DFT results

| crystal | space group | case | theory | result |
|---|---|---|---|---|
| CaAg2S2 | #164 | (11-20)-oriented surface, thickness t = 10.3 Å | N12-SX | conduction band minimum below the vacuum level 3.2 eV |
| Hf2NiC | #63 | (001)-oriented surface, thickness t = 6.7 Å | BLYP | DOS near EF (about ±0.2 eV) 0.545 states/eV per atom |